formula	symmetry	case	experiment	method	remark	computed VBM–CBM gap [eV]
Cd5SSe2Te2	R3m, rhombohedral	[0001] axis strained uniaxially by +0.5%	-	DFT-PBE	doubtful: the gap is so narrow that the bands may be crossed or inverted	0.0
BiP3Se2Te4	Imm2, orthorhombic	-	-	revPBE	-	0.0
Ta2TiC3	Immm, orthorhombic	-	-	LAK	-	0.0
MgCdSn2P4	I-4, tetragonal	biaxially strained by +1% in the (001) plane	-	HSE06@PBE	-	1.5
Nb4AlC3 MAX phase	-	at 4 GPa	Nb4AlC3 (Ti4AlN3 type, P63/mmc) at ambient pressure: band gap = 0 eV (metallic, no gap)	DFT-PBEsol	-	0.0
WReS4	P-6m2, hexagonal	at 6 GPa	-	rev-vdW-DF2	-	0.0
SiC7	P-43m, cubic	biaxially strained by +1% in the (001) plane	-	GW (G₀W₀@PBE)	-	3.5
ordered Ge0.875Si0.125	C2/m, monoclinic	biaxially strained by +0.5% in the (001) plane	-	HSE06@PBE	-	0.8
SiC	P3m1, trigonal	-	SiC (α (hexagonal), P63mc): band gap = 3.0 eV	TPSS	-	1.7
BaSrNb2O6	P4/mmm	-	-	DFT-HSE06	-	0.0
LaLuAl2O6	Pmma, orthorhombic	Pmma configuration, 33% heteroatomic pairs	-	PBE+D3(BJ)	-	4.4
CoPdZnIn	F-43m, cubic	at 4 GPa	-	DFT-PBEsol	-	0.0
Al3Ga2Sb3As2	R3m, rhombohedral	-	-	LAK	doubtful: the gap is so narrow that the bands may be crossed or inverted	0.1
Sc3InN4	Cmmm	+1% uniaxial strain along [001]	-	HSEsol	-	1.8
HfSnSe4	Cm	-	-	DFT-r2SCAN	doubtful: the gap is so narrow that the bands may be crossed or inverted	0.1
Y2ScInN4	R3m, rhombohedral	-	-	DFT-r2SCAN	-	1.2